First-principles data

Formula & Case & Method & Remark & Electric quadrupole coupling constant C_Q of the O-17 nucleus [MHz] \\
\hline
amorphous InGaZnO4 (cooled at 270 K/ps) & O atom (bonded to 2 In and 1 Ga; 3.62 Å from the defect) at an O vacancy (charge 0; the missing O was bonded to 2 In and 1 Ga; nearest metals In at 1.7 Å, In at 2.1 Å, Ga at 2.4 Å, Ga at 3.1 Å and Ga at 3.4 Å) & HSE06 on r²SCAN geometries & such values missed their lab check; a learned potential made the glass; the structure isn't a minimum in HSE06 & 5.78 \\